DFT results

crystal	space group	case	theory	remark	result
amorphous In-Ga-Zn-O (In:Ga:Zn = 1:4:1)	-	O atom (bonded to 1 In and 2 Ga; 3.18 Å from the defect) at an O vacancy (charge +2; the missing O was bonded to 1 In, 1 Ga and 1 Zn; nearest metals Zn at 2.2 Å, In at 2.4 Å, Ga at 2.7 Å, Ga at 3.2 Å and Ga at 3.8 Å)	r²SCAN	such values missed their lab check; a learned potential made the glass	¹⁷O NMR quadrupolar coupling parameter C_Q 4.54 MHz; electric-field-gradient (EFG) asymmetry η 0.83
clean wz-ZnO(10-10) surface	-	ordered monolayer of the amine C4H11N (R-NH2 → RNH2*, R = butyl)	BEEF-vdW on rev-vdW-DF2 geometries	not checked against measurements; a small difference, which magnifies errors	ΔE_rxn per additional molecule for a coverage change from 2.98 to 3.98 nm⁻² (exothermic if negative) -0.9 eV; ΔE_rxn per additional molecule for a coverage change from 3.98 to 4.47 nm⁻² (exothermic if negative) -0.4 eV
TiSi2	Cmcm, No. 63	point defect Sn_{Si}, the lowest of the inequivalent sites, rich limits set by the pure elements or spontaneous vacancies, ignoring other compounds	PBEsol on r2SCAN geometries	not checked against measurements	dissolution energy of Sn from bulk Sn (Ti-rich) 0.44 eV; dissolution energy of Sn from bulk Sn (Si-rich) 1.45 eV
the reaction Rh(CH2CHCH2)3* → Rh(CH2CHCH2)2(CH2CHCH)* + H* on Rh(100)	-	-	optB88-vdW//rev-vdW-DF2	the same calculation in rev-vdW-DF2 missed its lab check; it probably has a faster way to split	energy of the activated complex relative to the reactant in the gas phase -3.82 eV
surface reaction CH3CH2OH_ads → CH2CH2OH_ads + H_ads on Ru(0001) with 2.0 × 10¹⁴ cm⁻² of preadsorbed CH2CHCHCH2	-	1.02 nm² cell	RPBE//rev-vdW-DF2	the reactant is unbound in this method, so this means little	intrinsic activation energy of the surface step, from the adsorbed reactant 1.09 eV
Cl_O in amorphous In-Ga oxide (In:Ga = 3:1)	-	-	HISS	a learned potential made the glass; not checked against measurements; the sites that gave a value needn't be typical; some of the neutral vacancies are shallow in r2SCAN, and may ionise in a larger cell	standard deviation over sites of the Fermi level, counted upwards from the conduction band minimum, at which the ion takes two electrons and parts into a neutral O vacancy and a distant ion (charge +1) 0.35 eV
hydroxylated α-cristobalite SiO2(101) (single silanols, 4.9 OH/nm²)	-	C atom (in a molecule with no bond to the surface; bonded to 3 C and Ir) of intact adsorbed (1,5-cyclooctadiene)(ethylcyclopentadienyl)iridium, coverage 0.61 per nm²	HSE06 ΔSCF on r2SCAN+rVV10 geometries	its lab check passed, but had no case like this	EB(C 1s) (adsorbate-free surface E_vac = 0, calibrated to one experimental line) 290.50 eV
gas-phase reaction Ru(C2H5)Cp(CO)2 + C6H5OH → Ru(OC6H5)Cp(CO)2 + C2H6	-	second reactant: a molecular model of a phenolic hydroxyl; surface modeled: an oxidised carbon mask, or a resist	r2SCAN-D4//ωB97X-D3(BJ)	not checked against measurements	singlet TS enthalpy at 298 K with respect to the isolated reactants (step 1 of 2) 129.0 kJ/mol